DFT results

| Compound | Symmetry | System | Theory | Remark | Static dielectric constant ε$_{0}$ |
|---|---|---|---|---|---|
| NaAlPb$_{2}$O$_{6}$ | #146 | - | DFT (PBEsol) | doubtful | 15 |
| K$_{3}$ScCl$_{6}$ | #148 | - | DFT (PBEsol) | - | 6 |
| CaSr3S4 | P4/mmm | +3% biaxial strain in the (100) plane | DFT (PBEsol) | - | 14 |
| thortveitite-type yttrium disilicate | - | +2% (001) biaxial strain, out-of-plane dimension fixed | r2SCAN meta-GGA | - | 9 |